PET-OMAD-S (machine-learned potential) gives monoclinic Zn2GeSiN4 [#7] a bulk modulus of 187 GPa. PBE predicts that trigonal Fe2PtNi9 [#164] has a bulk modulus of 200 GPa. SevenNet-l3i5 (machine-learned potential) predicts that Ru3Al [Immm] (remark: doubtful: it relaxed to a cell whose proportions differ from the given one's by over 8%) has a bulk modulus of 249 GPa. r2SCAN+rVV10 gives L12 Pd3Au [#221] a bulk modulus of 189 GPa. MACE-MPA-0 (machine-learned potential) predicts that TaVN2 [P-6m2] has a bulk modulus of 256 GPa. PBEsol gives orthorhombic ordered Cd0.25Mg0.75O [#38] a bulk modulus of 107 GPa. PBEsol predicts that cubic NaH (sodium hydride) [#225] has a bulk modulus of 24 GPa. As measured, it has a bulk modulus of 19 GPa (NaCl). SevenNet-l3i5 (machine-learned potential) predicts that La2ScAlO6 [R-3] (remark: doubtful: the cell is unstable against strain in DFT) has a bulk modulus of 167 GPa. MEAM (force field) gives monoclinic CoNiAl2 [#4] a bulk modulus of 142 GPa. PET-OMat-S (machine-learned potential) predicts that ZnIn2Te3Se [Cm] has a bulk modulus of 25 GPa. PBE gives orthorhombic InTaO2S2 [#65] a bulk modulus of 106 GPa. rigid-ion Morse (force field) predicts that Al4GeO8 [C2/m] has a bulk modulus of 201 GPa. MACE-MPA-0 (machine-learned potential) gives rhombohedral Na4O12IBr3 [#146] a bulk modulus of 22 GPa. PBE gives orthorhombic In4GaP2As3 [#44] a bulk modulus of 54 GPa. r2SCAN predicts that cubic ordered AlSb0.25As0.75 [#215] has a bulk modulus of 70 GPa. Stillinger-Weber (force field) gives monoclinic Cd4Zn2Te3S3 [#5] a bulk modulus of 59 GPa. PBE predicts that NaCdGa2 [Fm-3m] has a bulk modulus of 34 GPa. PBE gives trigonal MgCdZnO3 [#156] a bulk modulus of 146 GPa. PBEsol gives tetragonal Li2AlInTe4 [#82] a bulk modulus of 28 GPa. PET-MAD-S 1.6 (machine-learned potential) predicts that orthorhombic HfZr2CN2 [#63] has a bulk modulus of 206 GPa. PBEsol predicts that monoclinic Mg2Si2As3P [#5] has a bulk modulus of 65 GPa. MACE-MPA-0 (machine-learned potential) gives cubic ordered Sn0.125Si0.875 [#215] a bulk modulus of 81 GPa. SevenNet-l3i5 (machine-learned potential) predicts that orthorhombic Ti5VO10 [#38] has a bulk modulus of 149 GPa. SevenNet-0+D3(BJ) (machine-learned potential) gives rhombohedral CdInAlO4 [#160] a bulk modulus of 154 GPa. PBEsol gives orthorhombic ZrTaW2Si8 [#21] a bulk modulus of 183 GPa. PBEsol predicts that Ga2AlAsSb2 [P3m1] has a bulk modulus of 56 GPa. PET-MAD-S 1.6 (machine-learned potential) gives orthorhombic WRuO4 [#65] a bulk modulus of 234 GPa. MACE-MPA-0+D3(BJ) (machine-learned potential) gives orthorhombic BaSrHfTiO6 [#47] a bulk modulus of 172 GPa. MACE-MPA-0 (machine-learned potential) gives Cu [Fm-3m] a bulk modulus of 131 GPa. In experiments on Cu (Fm-3m), the bulk modulus is 140 GPa (293 K, soft). MACE-MPA-0 (machine-learned potential) predicts that tetragonal ZrTi3VN5 [#107] has a bulk modulus of 248 GPa. MACE-MPA-0 (machine-learned potential) predicts that rhombohedral Sr2LaRuO6 [#148] has a bulk modulus of 115 GPa. PET-OMat-S (machine-learned potential) gives monoclinic TiWO4 [#7] a bulk modulus of 159 GPa.